First-principles data

Formula  Theory  Shortest bond from adsorbate C to surface Mo [Å]  Shortest bond from adsorbate N to surface Mo [Å]  Longest C-C bond length within the adsorbate [Å]  C-N bond length within the adsorbate [Å]
CH3C(CH3)N/Mo(111) adsorption system  rev-vdW-DF2  2.26  2.08  1.52  1.41